First-principles data

AM05 predicts that orthorhombic Al5AuMoTa [Pmm2] has a volume per atom of 15.4 Å^3/atom. r2SCAN gives hexagonal CuCaPH [P63mc] a density ρ of 3.604 g/cc, an average nearest-neighbour interatomic distance of 1.977 Å, a lattice parameter a of 3.834 Å, a c lattice constant of 9.818 Å and an average distance from the Cu site to its first coordination shell of 1.637 Å. PBEsol gives orthorhombic Na4Si3Ge [Pmm2] a density of electronic states g(E) within roughly 0.2 eV on either side of the Fermi level of 0.265 states/eV per atom. PBEsol gives cubic Cu3AsS4 [P-43m] (-1.6% (001) biaxial strain) a density of electronic states g(E) within roughly 0.2 eV on either side of the Fermi level of 0.297 states/eV per atom, a strain energy Es of 2.462 meV per atom and an average in-plane stress (σxx + σyy)/2 (tensile > 0) of -1.373 GPa. PET-OMat-S (machine-learned potential) predicts that monoclinic V2TaNbC4 [C2/m] (remark: without LO-TO splitting) has a top zone-centre optical mode of 673 1/cm. LDA gives orthorhombic Ir4RuCr4 [Imm2] (remark: doubtful: it includes the strain energy of another functional's geometry) an E_f of -0.04 eV/atom. PBEsol gives orthorhombic NbInCl5 [Imma] a volume per atom of 31.7 Å^3/atom. r2SCAN gives tetragonal W5V4 [I4/mmm] a volume per atom of 14.7 Å^3/atom. revTPSS gives L12 TiAl3 [Pm-3m] (-2% uniaxial strain along [110]) a volume per atom of 15.2 Å^3/atom. MS-PBEl gives tetragonal LaGeBi2 [P4/mmm] an E_f of -0.51 eV/atom. HSE06+D3 predicts that triclinic C2H6N10S2 [P-1] has a computed bandgap energy of 3.43 eV. PET-OMat-S (machine-learned potential) gives orthorhombic GaCe [Cmcm] a volume per atom of 25.6 Å^3/atom. r2SCAN gives triclinic NbTa3O6 [P-1] (uniaxial [100] strain of +2.4%) a volume per atom of 13.9 Å^3/atom. HSE06 predicts that GdCoAl5 [P4/mmm] has a computed bandgap energy of 0.00 eV. TM gives Nb3Co2NiSi3 [P3m1] (+2% uniaxial strain along [0001]) a computed bandgap energy of 0.00 eV. PBEsol gives chalcopyrite CdGeAs2 (-3.6% (100) biaxial strain, out-of-plane dimension fixed) a strain energy Es of 29.84 meV per atom and an average in-plane stress (σxx + σyy)/2 (tensile > 0) of -5.648 GPa.